Calculated properties

Crystal & Case & Method & Sn-N bond distance (bond to the leaving group) [Å] & Magnitude of the imaginary wavenumber [cm⁻¹] & Bond-forming Sn–F distance [Å] & Angle of the bond being formed to the leaving-group bond [°] \\
\hline
the first transition state in the aqueous cleavage of the Sn-N bond of SnF3-NHSn(OH)3 (a cluster model of the oxidised surface of a nitride of Sn) by F⁻ & 3 further explicit waters, etchant at 1 mol/L, a path on which the metal first binds the new group; at this point: Sn-F forms & B3LYP-D4/C-PCM & 2.123 & 100 & 3.012 & 86 \\